When RbPb2 (Imma) is calculated with r2SCAN, the mass density is 7.25 g/cm³, the energy above the convex hull of competing phases is 47 meV atom⁻¹, the E_coh is 2.38 eV/atom and the electronic DOS g(EF) is 0.50 per eV per atom.

We ran r2SCAN+U on RbCoO2 (Pna21) and found that its largest atom-resolved magnetic moment is 2.69 μB, its saturation magnetisation μ_0M_s is 0.00 T and its energy by which FM order is favored over the best competing order is -275 meV per magnetic atom.

We ran an optimally tuned hybrid (PBE-based) on YP3O9 (C2221) and found that its tuned fraction of short-range exact exchange is 37.5 % and its WF spread Ω for the orbital used to tune the hybrid is 0.97 Å².

When Cu2O(SeO4) (C2/m) is calculated with r2SCAN, the E_f is -0.69 eV/atom.